According to r2SCAN, the point defect Hf$_{Ta}$ in theta-TaN in P$\bar{6}$m2, No. 187 (remark: a doubtful electronic state; not checked against measurements) has a defect relaxation volume of 2.4 Å³, a rate of change of formation energy with (001) in-plane biaxial tensile strain of -97 meV/% and a ∂E$_{form}$/∂ε for [100] uniaxial loading with free lateral relaxation, tensile strain positive of -34 meV/%. According to r2SCAN+rVV10 on rev-vdW-DF2 geometries, an ordered monolayer of the carboxylic acid C3H6O2 (R-COOH → RCOO* + H*, R = ethyl, H* on a surface anion) on bare m-HfO$_2$(001) surface (3.79 molecules per nm², 1 per cell) (remark: this kind of calculation missed its lab check; such changes were mostly too negative; includes a rearrangement of the surface) has a ΔΦ (vacuum level shift, no band bending) of -1.98 eV.